DFT results

monoclinic HfO2 (P21/c), Sc on Hf's site next to a vacancy of O, on the O site with 3 Hf neighbours at a mean 2.08 Å, net spin 0 μB at charge +1 and 1 μB at charge 0, in a metastable form at charge 0 by hybrid DFT (HSE06) (remark: the host also self-traps holes; such values missed their lab check) => emission width at 0 K (hole capture at charge 0) 0.53 eV